First-principles data

harmonic transition-state theory on RPBE//rev-vdW-DF2 predicts that *Mo(CH₂CHCHCH₂)₃ → *Mo(CH₂CHCHCH₂)₂(CH₂CHCCH₂) + *H on NH*-precovered Mo(110), 9.1 NH* nm⁻² (1.75 nm² of surface per periodic cell) (remark: an adsorbed state may be short-lived; the layer has a lower arrangement that the search missed; may be too fast, as any rise to the separated fragments isn't counted; the reactant is unbound in this method, so this means little) has a log10 of the forward rate constant in s⁻¹ (200 °C) of 6.0, a log10 of the forward rate constant in s⁻¹ (300 °C) of 7.2 and a log10 of the forward rate constant in s⁻¹ (400 °C) of 8.1.
DFT (PBEsol) gives the band of the skeletal bend at C bonded to Mo and O (mixed with the skeletal bend at Mo bonded to five C and O; the highest in wavenumber of 4 such; one mode per cell) at the reacting site after the step Mo(CO)6 → Mo(CO)5* + CO on hydroxylated α-cristobalite SiO₂(101) (single silanols, 4.9 OH/nm²) (cell covering 1.6 square nanometres) (remark: not checked against measurements; the product may have lower forms) an infrared intensity (per cell, field normal to the surface) of 6.8 km/mol.
r2SCAN meta-GGA predicts that an O atom (of a hydroxyl; neighbours Ga at 1.93 Å (which has 4 O), Zn at 2.07 Å (4 O), Zn at 2.31 Å (5 O); H at 0.969 Å; 0.97 Å from the defect) at interstitial H (charge +1; as a hydroxyl; nearest metals Ga at 2.5 Å, Zn at 2.6 Å, Zn at 2.9 Å, Zn at 2.9 Å and Zn at 3.0 Å) in amorphous gallium zinc oxide with an atomic Ga:Zn ratio of 1:5 (remark: such values missed their lab check; a learned potential made the glass) has a quadrupole coupling C_Q of ¹⁷O of -6.78 MHz and a field-gradient asymmetry η of 0.49.
PBEsol on r2SCAN geometries predicts that Na replacing Rh in RhSi in Pnma, No. 62 (rich limits from the elemental reference phases or the onset of spontaneous vacancy formation, neglecting secondary compound phases) (remark: not checked against measurements) has a solution energy (Rh-rich, Na from bulk Na) of 3.78 eV and a solution energy (Si-rich, Na from bulk Na) of 2.01 eV.